Calculated properties

With HSE06, we obtain for BiBaSbB2O7 (R3, #146) (remark: doubtful: the cell and its end members may not have kept one structure) a ΔH_mix relative to BaSb2B2O7 (R32) and BaBi2B2O7 (R32) of 0.355 meV atom⁻¹.